| crystal | space group | system | theory | result |
|---|---|---|---|---|
| Al$_3$Ti | Fmmm | - | r²SCAN | density of electronic states g(E) within roughly 0.4 eV on either side of the Fermi level 0.429 states/eV per atom |
| Ti$_4$CN$_3$ | Pm-3m | - | GGA-PBEsol | density of electronic states g(E) within roughly 0.4 eV on either side of the Fermi level 0.354 states/eV per atom; VRH shear modulus G 204.6 GPa; modulus of elasticity (Hill average) 498.4 GPa; highest Γ-point phonon frequency of the simulation cell 622.2 cm-1; energy relative to the composition-weighted average of TiC and TiN in their Fm-3m forms -23.11 meV per atom; ν$_{VRH}$ 0.218 |
| MgZn2-type Mg$_2$Ba | - | - | GGA-PBEsol | density of electronic states g(E) within roughly 0.4 eV on either side of the Fermi level 0.844 states/eV per atom; VRH shear modulus G 14.48 GPa; modulus of elasticity (Hill average) 35.95 GPa; elastic constant C$_{11}$ 43.07 GPa; elastic constant C$_{12}$ 14.72 GPa; elastic constant C$_{13}$ 11.31 GPa |
| Na | Im-3m | bcc starting configuration | WC | density of electronic states g(E) within roughly 0.4 eV on either side of the Fermi level 0.456 states/eV per atom |